Within r²SCAN with HSE06 band edges, an oxygen self-interstitial (O_i) in wolframite-type magnesium molybdate (P2/c, No. 13) (at the defect's most favorable μ limit) is found to have a formation energy with Fermi level at valence band top (charge +2) of 0.52 eV.
Al on Hf's site in CeHf3O8 (P1) (site 1a at 0.48 0.51 0.95, in the growth that favours it most) was studied in r²SCAN with HSE06 band edges, where its formation energy with Fermi level at valence band top (charge 0) equals 2.57 eV and its formation energy with Fermi level at valence band top (charge -1) equals 3.51 eV.
Sr2TcO3N (Cmcm, No. 63) was studied in r²SCAN shifted to the HSE06 gap, where its refractive index at 589 nm equals 2.08.
Within r²SCAN+rVV10, gold-197 Mössbauer spectra of TlAg2AuBr6 (P1, No. 1) is found to have a quadrupole splitting (Au) of -0.39 mm/s, a field gradient Vzz (Au) of -3.52 ×10²¹ V/m² and a field gradient's asymmetry (Au) of 0.47.